We ran r2SCAN+U on Ti7MnSr6Ba2O24 (#35) and found that its Mn NQCC (absolute value) is 1.74 MHz and its highest Mn NQR frequency is 0.484 MHz.

We ran r²SCAN on Ni4La2AsP3 (#115) and found that its rigidity modulus is 71.7 GPa, its Young modulus is 183 GPa, its lateral contraction ratio ν is 0.28, its ρ is 7.15 g/cm³, its bulk modulus is 136 GPa and its elastic anisotropy (universal index) is 0.28.

When PtLa3NTe (#11) is calculated with r2SCAN+rVV10, the bulk modulus B is 44 GPa.

We ran r2SCAN+rVV10 on Sr6Sb2PS (P21/c) and found that its calculated energy band gap is 0.00 eV.